Computed values

formula  symmetry  case  functional  remark  result
indium gallium oxide (amorphous, 3 In per 1 Ga)  -  O atom (bonded to 2 In and 1 Ga at 1.85 to 2.22 Å), defect-free, quenched sample 2  LAK on r2SCAN geometries  such values missed their lab check; a learned potential made the glass  NQCC C_Q for ¹⁷O -4.42 MHz
reaction Ir(Me-amd)(CO)* → Ir(Me-amd)* + CO* on Ir(111)  -  Me-amd: N,N'-dimethylacetamidinate  RPBE//rev-vdW-DF2  this method puts whole depositions too far uphill  ΔE of reaction with adsorbates at infinite separation -0.70 eV
In-substituted wurtzite GaN (33.3% cation-site substitution)  -  (0001) film at -2% biaxial strain, one quasi-random Ga32In16N48 cell, single domain  r2SCAN  not checked against measurements  C11 327 GPa; C12 148 GPa; C13 105 GPa; C33 363 GPa; C44 73 GPa
gallium zinc oxide (amorphous, 5 Ga per 1 Zn)  -  Ga atom (with a share of the trapped electrons; neighbours O at 1.90, 1.98 and 1.98 Å; nearest metal Ga at 2.58 Å; 1.62 Å from the defect) at an O vacancy (charge 0; the missing O was bonded to 2 Ga and 1 Zn; nearest metals Ga at 1.6 Å, Ga at 1.8 Å, Zn at 2.5 Å, Ga at 3.0 Å and Ga at 3.3 Å)  HSE06 ΔSCF on r2SCAN geometries  not checked against measurements; a learned potential made the glass  Ga 2p chemical shift in binding energy, referenced to the average of all Ga sites in the defect-free film -0.22 eV
HCOOH(a) → HCO(a) + OH(a) on the rhodium (111) surface  -  -  harmonic transition-state theory on r2SCAN+rVV10//rev-vdW-DF2  the same calculation in rev-vdW-DF2 missed its lab check on barriers; the slab's lower magnetic state isn't used  log10 of the forward rate constant in s⁻¹ at 200 °C 7.7; log10 of the forward rate constant in s⁻¹ at 300 °C 8.4; log10 of the forward rate constant in s⁻¹ at 400 °C 9.0; log10 of the site-normalized backward rate constant in s⁻¹ at unit coverages, 300 °C 6.6; log10 of the reaction probability per incident gas molecule at 300 °C -0.3
low-density amorphous structure of InGaZnO₄ at 5.24 grams per cubic centimetre  -  O atom (neighbours Ga at 1.81 Å (which has 4 O), Ga at 1.87 Å (4 O), In at 2.23 Å (6 O)), defect-free, quenched sample 3  LAK ΔSCF on r2SCAN geometries  not checked against measurements; a learned potential made the glass  O 1s chemical shift in binding energy, referenced to the average of all O sites in the defect-free film 0.19 eV
amorphous WO₃ with 4.1 OH/nm² (model of the native oxide on W)  -  reaction Hf(MeCp)2Me(OMe) → Hf(MeCp)2(OMe)* + Me* (Hf(MeCp)2Me(OMe) = methoxo(methyl)bis(methylcyclopentadienyl)hafnium), 1.46 nm² cell  r2SCAN+rVV10  one patch of a glass that a learned potential made  Bader net atomic charge of the reacting W at the saddle point 3.00 e; Bader net atomic charge of the reacting O at the saddle point -0.98 e; Bader net atomic charge of the reacting Hf at the saddle point 2.32 e; Bader net atomic charge of the reacting C at the saddle point -0.46 e
BeCu  Pm3̄m, no. 221  -  r2SCAN  not checked against measurements  PDOS_Cu-s(EF)/ΣPDOS(EF) 14 %; Cu-p fraction of the projected DOS at the Fermi energy 19 %; Cu d-state weight in the summed PDOS at EF 22 %; PDOS_Be-s(EF)/ΣPDOS(EF) 14 %; Be-p fraction of the projected DOS at the Fermi energy 32 %
gaseous Cu(acac)(NH3)  -  name: (acetylacetonato)(ammine)copper  ωB97X-D3(BJ)  -  vibrational zero-point energy 4.115 eV
reaction Mo(CH2CHCH2)Cp(CO)2* + O* → Mo(CH2CCH2)Cp(CO)2* + OH* on Mo(321)  -  -  r2SCAN+rVV10//rev-vdW-DF2  this method puts whole depositions too far uphill  ΔE of reaction with adsorbates at infinite separation 0.21 eV
gas-phase Mo⁻ loss from Mo(O₂CH)⁻ with O₂CH as the neutral fragment  -  -  ωB97M-V//ωB97X-D3(BJ)  not checked against measurements; a ground state's spin is unsure  E_diss at 0 K 4.16 eV
an extra Si atom in amorphous W36Si14N50  -  relaxed from the largest voids, mean over sites  r2SCAN  not checked against measurements; a learned potential made the glass  E_sol (ref. bulk Si) 0.03 eV
α-PdCl₂ (110) surface  -  reaction Pd(CO)2* + 2 Cl* → Pd vacancy + PdCl2(CO)2(g) at a top Pd atom (originally bonded to 4 Cl), 1.55 nm² cell  rev-vdW-DF2//r2SCAN+rVV10  not checked against measurements; a state may be metastable  energy change on desorption of the etch product 2.30 eV
S on the Sc site at the Σ5 (310)[001] symmetric tilt grain boundary of L1_2 Al₃Sc  -  0.95 solute atoms per nm²  r2SCAN  not checked against measurements  lowest segregation energy relative to the same kind of site in bulk Al₃Sc (negative if bound) -1.74 eV
the gas-phase dissociative ionization e⁻ + WF3Cl → WF2Cl⁺ + F + 2 e⁻  -  -  ωB97M-V//ωB97X-D3(BJ)  not checked against measurements; a ground state's spin is unsure  thermochemical threshold at 0 K 13.59 eV
CH3CH(CH3)CH3* formation via Ti(CH3CH(CH2)CH3)I3* + H* → TiI3* + CH3CH(CH3)CH3* on the Al3Ti(110) surface terminated by aluminum  -  -  RPBE//rev-vdW-DF2  the path may rise further; only an estimate, as no saddle converged  transition-state energy relative to the separately adsorbed reactants 0.51 eV
the reaction Ni(tmeda)Cl2* + Si* → Ni(tmeda)Cl* + SiCl* on Ni-terminated δ-Ni2Si(100) (axes b < a < c)  -  tmeda: tetramethylethylenediamine  RPBE//rev-vdW-DF2  this method puts whole depositions too far uphill; the surface itself rearranges  ΔE of reaction with adsorbates at infinite separation -0.97 eV
amorphous ZrO2 on amorphous Al2O3  -  O atom (bonded to 1 H at 0.96 Å and 3 Zr at 2.21 to 2.40 Å; bonded to the added H; 0.5 Å into the amorphous ZrO2 from the interface) at interstitial H (charge +1; at the interface) in a stack  PBEsol ΔSCF on HSE06 geometries  atoms' shifts narrowly missed their lab check; one small model of the interface  O 1s binding energy shift relative to the average inside the defect-free amorphous ZrO₂ 2.41 eV; O 1s ΔBE (initial-state part, ref. mean BE inside a-ZrO₂ without the defect) 1.58 eV; O 1s binding energy shift arising from final-state effects, relative to the average line inside the amorphous ZrO₂ in the absence of the defect 0.83 eV
pristine TiN (100) facet  -  surface N atom (bonded to 5 Ti, and to Ga of the adsorbate; 0.1 Å above the adsorbate-free surface's top heavy atom) beside intact adsorbed GaEt3, coverage 0.86 per nm²  PBEsol ΔSCF on r2SCAN+rVV10 geometries  its lab check passed, but had no case like this  N 1s binding energy (referenced to the Fermi level, calibrated to one measured line) 397.38 eV; nitrogen 1s core-electron binding energy shift (ΔCEBE) from the same level in the substrate -0.05 eV
one Zr atom on free-standing pristine monolayer 1H-MoSe2  -  at the transition state for passing through  r2SCAN+rVV10  -  atom–sheet distance, measured from the sheet's mid-plane 1.11 Å; atoms-in-molecules (AIM) charge on Zr 1.63 e; Hirshfeld magnetic moment of Zr 0.00 μ_B; total spin moment of the cell 0 μ_B; shortest Zr–Se interatomic distance 2.45 Å; shortest Zr–Mo interatomic distance 2.64 Å
reaction CoCl2(g) → Co(s) + Cl2(g)  -  -  rev-vdW-DF2  this method missed its lab check, putting depositions too far uphill  electronic energy of reaction 0.22 eV; ΔG_rxn (200 °C, each gas at 1 bar) 0.44 eV; ΔG_rxn (300 °C, each gas at 1 bar) 0.48 eV; ΔG_rxn (400 °C, each gas at 1 bar) 0.53 eV
SiMe3Cl adsorbed on bare monoclinic HfO2(001)  -  coverage 0.95 per nm², reacted: split into SiC3H9 (on O) and Cl (on Hf), 1 Si-Cl bond opened  ωB97M-V//r2SCAN+rVV10  not checked against measurements; the surface is metastable, as it has a lower form; other products may be lower  reaction energy for chemisorption from the gas, with reaction at the surface (negative = exothermic) -3.21 eV
non-crystalline In–Ga–Zn oxide with [In]:[Ga]:[Zn] = 1:1:2  -  O atom (of a hydroxyl; neighbours Zn at 1.96 Å (which has 4 O), In at 2.13 Å (5 O); H at 0.979 Å; 0.98 Å from the defect) at interstitial H (charge +1; as a hydroxyl; nearest metals Zn at 2.3 Å, In at 2.5 Å, Zn at 2.6 Å, In at 2.7 Å and Zn at 3.2 Å)  r2SCAN  not checked against measurements; a learned potential made the glass; without the cell's charged background, about 0.2 eV higher per unit of positive charge; with the core hole its sign may differ  initial-state O 1s core-level shift (CLS) from the mean O binding energy in the defect-free film 0.19 eV; initial-state O 1s core-level binding energy shift relative to the same atom in the defect-free structure 1.03 eV
gaseous LaF2⁻  -  singlet, anion of: lanthanum difluoride  ωB97X-D3(BJ)  the ion may have a lower form  distance from central La to ligand F 2.168 Å; F-La-F bond angle 109 degrees
gaseous SiCl(SH)  -  name: chloro(sulfanyl)silicon  CCSD(T)//ωB97X-D3(BJ)  not checked against measurements  first vertical ionization energy 9.50 eV; adiabatic IE 9.10 eV; vertical electron affinity (VEA) 0.63 eV; adiabatic electron affinity (AEA) 0.95 eV; E(neutral) − E(anion) at the anion's equilibrium geometry 1.50 eV
indium zinc oxide (amorphous, 1 In per 3 Zn)  -  O atom (bonded to 3 In and 1 Zn; 3.90 Å from the defect) at interstitial H (charge +1; as a hydroxyl; nearest metals Zn at 2.5 Å, In at 2.6 Å, Zn at 2.6 Å, Zn at 2.6 Å and Zn at 2.6 Å)  r2SCAN  such values missed their lab check; a learned potential made the glass; the sign means little, as η is near 1  NQCC C_Q for ¹⁷O -1.85 MHz; EFG asymmetry parameter η 0.92
TiSi2  Fddd  cleavage on the (010) plane, C54 structure, axes b < a < c, cut between atomic planes 1.20 Å apart, with Ti and Si outermost on both sides  r2SCAN  not checked against measurements  relaxed work of separation W_sep in the 1×1 surface cell (both surfaces combined) 4.30 J/m2; rigid decohesion energy (sum over both surfaces, no relaxation) 4.58 J/m2; peak tensile stress in unrelaxed cleavage 32.7 GPa; separation δ at maximum traction 0.6 Å; rigid W_sep per broken bond 0.56 eV
FeSi-type RuSi  P213  F on Si's site, with the pure elements as reservoirs  r2SCAN with HSE06 band edges  an unsure finite-size correction; not checked against measurements  midgap formation energy 1.69 eV; most stable charge state with the Fermi level at midgap 1 e
Mn substituting for Al at the Σ3 (112)[1-10] symmetric tilt grain boundary in CsCl-type NiAl  -  1.24 solute atoms per nm²  r2SCAN + Landauer transport  this method missed its lab check on pure metals' clean boundaries; what a magnetic solute adds depends strongly on the functional; may not be converged  spin-up areal resistance 0.616 fΩ m²; spin-resolved specific resistance (spin down) 0.741 fΩ m²
ZrN (zirconium mononitride)  Fm3̄m, no. 225  carbon trapped by the zirconium vacancy, C next to 1 N, host N displaced off the lattice sites  r2SCAN  not checked against measurements  ZPE-uncorrected E_bind(C_i–vacancy) with attraction taken as positive 0.91 eV; interstitial C–vacancy binding energy including zero-point energy (positive = attractive) 0.88 eV
Ru(OH) adsorbed on Ru(10-11)  -  -  RPBE//rev-vdW-DF2  the same calculation in rev-vdW-DF2 missed its lab check  formation energy referenced to solid Ru and gas-phase H₂O and H₂ -0.04 eV
gaseous GaMe2(hfac)  -  name: (hexafluoroacetylacetonato)dimethylgallium  ωB97M-V without VV10//ωB97X-D3(BJ)  not checked against measurements  orientationally averaged static electronic polarizability 18.7 Å3